Computed values

At the r²SCAN level, the neutral S_Hg defect (site 2 of 2) in cadmium mercury sulfide (Cd3Hg2S5) [R3m] (30-atom cell, chemical potentials of the pure elements) shows a formation energy of 2.31 eV.
At the DFT-LDA level, the neutral V_Sb defect (next to 4 Ga) in Ga2InAsSb2 [P3m1] (24-atom cell, chemical potentials of the pure elements) (remark: doubtful: it includes the strain energy of another functional's geometry) shows a formation energy of 2.93 eV.